Computed values

At the rVV10 level, tetragonal TiNbMoZn [P4mm] (-1% uniaxial strain along [001]) shows a density of states N(E) averaged over approximately EF ± 0.2 eV of 0.878 states/eV per atom, an average band velocity magnitude at EF of 2.762 10⁵ m/s, a strain-induced change in total energy of 0.908 meV/atom and an applied uniaxial stress (σ > 0 for tension) of -1.556 GPa. According to PBEsol, orthorhombic TiTaCSi [Pmm2] (on the lattice of TiVCSi) has a density of states N(E) averaged over approximately EF ± 0.2 eV of 0.586 states/eV per atom. At the r²SCAN level, orthorhombic Ti2GeSi3 [Pmm2] shows a density of states N(E) averaged over approximately EF ± 0.2 eV of 0.432 states/eV per atom, a directionally averaged bare plasma frequency of 5.959 eV and a product of resistivity and electron mean free path, averaged over directions of 9.919 10⁻¹⁶ Ω m². At the r²SCAN level, tetragonal ZrTa2Al4 [I4/mmm] (remark: doubtful: the average over energy may be far from the value at the Fermi level itself, and can even change the other way) shows a density of states N(E) averaged over approximately EF ± 0.2 eV of 0.293 states/eV per atom. According to rev-vdW-DF2, Pt2Pd2Cd [Immm] has a density of states N(E) averaged over approximately EF ± 0.2 eV of 1.123 states/eV per atom. At the LAK level, ZrAuGa2 [P4/mmm] shows a density of states N(E) averaged over approximately EF ± 0.2 eV of 0.343 states/eV per atom and an average band velocity magnitude at EF of 6.751 10⁵ m/s. At the r²SCAN level, Ta3ZrW2 [P4/mmm] (+3% uniaxial strain along [001]) shows a density of states N(E) averaged over approximately EF ± 0.2 eV of 0.929 states/eV per atom, a strain-induced change in total energy of 9.347 meV/atom and an applied uniaxial stress (σ > 0 for tension) of 5.501 GPa. At the HSE06 level, AuSn2 [Pnnm] (+1.5% biaxial strain in the (010) plane) shows a density of states N(E) averaged over approximately EF ± 0.2 eV of 0.288 states/eV per atom and a direction-averaged in-plane stress σip (positive for tension) of 1.646 GPa. According to LDA, tetragonal CaZr2Co2 [I4/mmm] has a density of states N(E) averaged over approximately EF ± 0.2 eV of 0.839 states/eV per atom. According to HSEsol, Sc3ZnAl2 [P4/mmm] (-1.5% biaxial strain in the (110) plane) has a density of states N(E) averaged over approximately EF ± 0.2 eV of 0.389 states/eV per atom, a strain-induced change in total energy of 5.696 meV/atom and a direction-averaged in-plane stress σip (positive for tension) of -3.332 GPa. According to r²SCAN, NbPtCu4 [F-43m] (+1.6% biaxial strain in the (110) plane, other dimensions held) has a density of states N(E) averaged over approximately EF ± 0.2 eV of 0.581 states/eV per atom, a strain-induced change in total energy of 9.308 meV/atom and a direction-averaged in-plane stress σip (positive for tension) of 6.925 GPa. According to PBEsol, hexagonal LaAgCuAl3 [P-6m2] has a density of states N(E) averaged over approximately EF ± 0.2 eV of 0.308 states/eV per atom, a shear modulus (VRH average) of 56.05 GPa, an isotropic Young's modulus in the Voigt–Reuss–Hill (VRH) scheme of 140.8 GPa, a c11 of 156.9 GPa, a c12 of 56.64 GPa and a c13 of 65.17 GPa. According to LDA, 3R-NbSe2 (-1% uniaxial strain along [11-20]) has a density of states N(E) averaged over approximately EF ± 0.2 eV of 0.864 states/eV per atom, an average band velocity magnitude at EF of 2.681 10⁵ m/s, a strain-induced change in total energy of 1.013 meV/atom and an applied uniaxial stress (σ > 0 for tension) of -1.440 GPa. According to HSE06, tetragonal SrAgSn3 [I4mm] has a density of states N(E) averaged over approximately EF ± 0.2 eV of 0.268 states/eV per atom. At the r²SCAN level, monoclinic HfSi4C5 [Cm] (on the lattice of GeSi4C5) shows a density of states N(E) averaged over approximately EF ± 0.2 eV of 0.243 states/eV per atom. At the HSE06 level, tetragonal AlRh [I41/amd] shows a density of states N(E) averaged over approximately EF ± 0.2 eV of 0.666 states/eV per atom and an average band velocity magnitude at EF of 4.902 10⁵ m/s. At the HSE06 level, Ca2Hg2SiGe [P-6m2] shows a density of states N(E) averaged over approximately EF ± 0.2 eV of 0.171 states/eV per atom, a shear modulus (VRH average) of 33.87 GPa, an isotropic Young's modulus in the Voigt–Reuss–Hill (VRH) scheme of 83.18 GPa, a c11 of 134.4 GPa, a c12 of 46.42 GPa and a c13 of 22.77 GPa. At the LDA+SOC level, cubic PdCu7 [Fm-3m] shows a density of states N(E) averaged over approximately EF ± 0.2 eV of 0.286 states/eV per atom. At the PBEsol level, orthorhombic Ti2TaAl5 [Pmmm] shows a density of states N(E) averaged over approximately EF ± 0.2 eV of 0.409 states/eV per atom, a shear modulus (VRH average) of 86.33 GPa, an isotropic Young's modulus in the Voigt–Reuss–Hill (VRH) scheme of 211.0 GPa, a Poisson's ratio (Voigt–Reuss–Hill average) of 0.222, a vL (polycrystal) of 6.670 km s⁻¹ and a speed of sound (shear waves, polycrystal) of 3.988 km s⁻¹. At the PBEsol level, tetragonal Ti4Fe [I4/m] (+1.6% biaxial strain in the (001) plane, other dimensions held) shows a density of states N(E) averaged over approximately EF ± 0.2 eV of 1.327 states/eV per atom, a strain-induced change in total energy of 7.345 meV/atom and a direction-averaged in-plane stress σip (positive for tension) of 4.728 GPa. At the HSE06 level, tetragonal TaPd [P4/nmm] shows a density of states N(E) averaged over approximately EF ± 0.2 eV of 0.336 states/eV per atom and an average band velocity magnitude at EF of 7.212 10⁵ m/s. At the rVV10 level, trigonal In3NSb2 [P3m1] shows a density of states N(E) averaged over approximately EF ± 0.2 eV of 0.265 states/eV per atom. At the r2SCAN-L level, tetragonal Mo2Ru3 [I4/mmm] shows a density of states N(E) averaged over approximately EF ± 0.2 eV of 1.205 states/eV per atom. According to LDA, AgCuBr6 [R-3] has a density of states N(E) averaged over approximately EF ± 0.2 eV of 1.167 states/eV per atom, a shear modulus (VRH average) of 3.84 GPa, an isotropic Young's modulus in the Voigt–Reuss–Hill (VRH) scheme of 11.04 GPa, a c11 of 37.28 GPa, a c12 of 21.10 GPa and a c13 of 29.29 GPa.